With HSE06 at r2SCAN's lattice, we obtain for C on Si's site next to interstitial O in diamond cubic Si (Fd-3m) (charge 0, Cs symmetry) a mean distance from O to 2 Si neighbours (for the defect's O, 64-site cell, one k-point) of 1.615 Å and a mean distance from C to 4 Si neighbours (for the defect's C, 64-site cell, one k-point) of 2.000 Å. Calculations on O on N's site next to a vacancy of N in β-Si3N4 (P63/m) (charge 0, C1 but nearly Cs symmetry) with RPBE at r2SCAN's lattice yield a mean distance from O to 2 Si neighbours (for the defect's O) of 1.669 Å. Calculations on the F$_\text{C}$–O$_\text{i}$ complex in 4H-SiC (4H, q = +1, Cs symmetry) with RPBE at r2SCAN's lattice yield a mean distance from O to 2 Si neighbours (for the defect's O) of 1.647 Å and a mean distance from F to 2 Si neighbours (for the defect's F) of 1.766 Å.